Task: estimate the HSE06 result for AuAgS4 (P2/c) (under biaxial strain of +1% in the (001) plane).
Answer: lattice constant a 8.123 Å, lattice constant b 4.431 Å, lattice constant c 8.539 Å, density 5.534 g/cm³, mean distance to the nearest neighbour 2.183 Å and shortest distance from S to its first shell of neighbours 2.038 Å

Q: What does PET-MAD-S 1.6 (machine-learned potential) give for Ga6P3AsSb2 (P3m1) (remark: without LO-TO splitting)?
A: The top optical phonon is 375 cm-1.

Q: What does TPSS give for CN (P-6m2)?
A: The density of states within about 0.2 eV of the Fermi level is 0.169 states/eV per atom and the mean Fermi velocity is 12.24 10⁵ m/s.

Q: What does HSE06 give for MnAl2PbO6 (R3) (remark: not the ground state)?
A: The net moment is 0.30 μB/atom.

Task: estimate the PBEsol result for In2B2PSb3 (P-4m2) (remark: without LO-TO splitting).
Answer: top optical phonon 528 cm-1

Task: estimate the r²SCAN+rVV10 result for Hf3Zr3Ru4Ir2 (P4/mmm).
Answer: volume 17.1 Å³/atom

Q: What does PBEsol give for Mg2Si (Pnma) (+1.6% uniaxial strain along [001], other dimensions held)?
A: The calculated band gap is 0.00 eV.
In the lab, unstrained Mg2Si (Fm-3m) shows a band gap of 0.78 eV (0 K).

Q: What does rVV10 give for C16H15 (P-1) (P = 0.5 GPa) (remark: without LO-TO splitting)?
A: The top optical phonon is 3103 cm-1.

Task: estimate the PBEsol result for Pb3F4Br2 (P-3m1).
Answer: mean electron mass 0.66 m_e

Task: estimate the r2SCAN result for Hf3TiSe7Te (P3m1).
Answer: density of states within about 0.4 eV of the Fermi level 0.200 states/eV per atom

Q: What does LDA give for PbHgSe2 (Amm2) (P = 4 GPa)?
A: The volume is 23.2 Å³/atom.

Task: estimate the HSE06 result for TaVP2O10 (P4mm).
Answer: onset of strong absorption (10 per μm) 3.673 eV, reflectance at 589 nm 10.43 %, refractive index at 589 nm 1.954, extinction coefficient at 589 nm 0.000, refractive index at 193 nm 2.002 and extinction coefficient at 193 nm 0.340

Task: estimate the HSE06+BSE result for MgZnSi2P4O16 (C2/m).
Answer: binding energy of the lowest direct exciton 1.164 eV, energy of the lowest bright exciton 5.632 eV and refractive index at 589 nm with excitons 1.703

Task: estimate the LDA result for Na2MoF6 (P-31m).
Answer: net moment 0.22 μB/atom

Q: What does HSE06 give for TaMo6Cr (C2/m) (ordered, space group Cmmm)?
A: The density of states within about 0.4 eV of the Fermi level is 0.420 states/eV per atom.

Q: What does r2SCAN give for Hf4Pt4InGaSb2 (I-4)?
A: The calculated band gap is 1.06 eV.